When N substituting for C complexed with an O interstitial in 4H-SiC (4H polytype, charge 0, spin 1/2, on the quasi-cubic site of C, about Cs symmetry, nucleus: C with 4 Si at 1.88 to 1.90 Å, 3.57 Å from the atom with the most spin) is calculated with r2SCAN on HSE06 geometries (remark: this charge is never the stable one; in a test radical the isotropic part was over 25% off the all-electron value), the isotropic ¹³C hyperfine coupling constant is 20.3 MHz and the b(¹³C) (where A∥ = a + 2b) is 0.16 MHz.